diamond cubic Si, substitutional nickel atom, charge -1, spin 1/2, about Cs symmetry, nucleus: Si with 1 Ni at 2.27 Å and 3 Si at 2.35 to 2.39 Å, 2.27 Å from the atom with the most spin, mean of 2 alike by HSE06 (remark: not the lowest state that a search found; the ground state is unsure; the isotropic part lacks core polarization) -> ²⁹Si principal hyperfine coupling constant (smallest in magnitude) -95.5 MHz, median-magnitude eigenvalue of A(²⁹Si) -97.8 MHz, largest-magnitude principal component of A(²⁹Si) -122 MHz
4H-SiC, defect pair of an oxygen dopant on a carbon site and a nitrogen dopant on a carbon site, 4H polytype, charge 0, spin 1/2, on the hexagonal site of C and the quasi-cubic site of C, about Cs symmetry, nucleus: Si with 4 C at 1.87 to 1.90 Å, 3.1 Å from the atom with the most spin, mean of 2 alike by HSE06 (remark: this charge is never the stable one; the isotropic part lacks core polarization) -> ²⁹Si principal hyperfine coupling constant (smallest in magnitude) -37.1 MHz, median-magnitude eigenvalue of A(²⁹Si) -37.4 MHz, largest-magnitude principal component of A(²⁹Si) -39.4 MHz